Calculated properties

crystal, space group, case, functional, V/N [Å3/atom]
monoclinic La3Au2Sn4, "C2/m, monoclinic", -, r2SCAN, 28.2
Zn3InAlSe6, R3, +3% biaxial strain in the (0001) plane, HSE06, 26.3
rhombohedral In3Al4P4As3, "R3m, rhombohedral", external pressure of 3 GPa, PBEsol, 22.7
monoclinic Y3Sc2SiTe5, "C2/m, monoclinic", under biaxial strain of +0.8% in the (010) plane, PBEsol, 28.8